When Al4Sb2AsP (P-42m, tetragonal) is calculated with PBEsol, the bulk modulus is 65 GPa.

When LaY3P4 (I4/mmm, tetragonal) is calculated with MACE-MPA-0 (machine-learned potential), the bulk modulus is 84 GPa.

When LuZrAu4 (C2/m, monoclinic) is calculated with PET-MAD-S 1.6 (machine-learned potential), the bulk modulus is 119 GPa.

When HfTi5N6 (P2/m, monoclinic) is calculated with GFN1-xTB (tight binding), the bulk modulus is 222 GPa.

When BaCaPt3O8 (R3m, rhombohedral) is calculated with LDA, the bulk modulus is 129 GPa.

We ran SevenNet-l3i5 (machine-learned potential) on Sn3PbTe4 (Pm-3m, cubic) and found that its bulk modulus is 38 GPa.

When AuNiSb2 (P-3m1, trigonal) is calculated with PBE, the bulk modulus is 93 GPa.

We ran SevenNet-0+D3(BJ) (machine-learned potential) on YScNb2O8 (P2, monoclinic) and found that its bulk modulus is 102 GPa.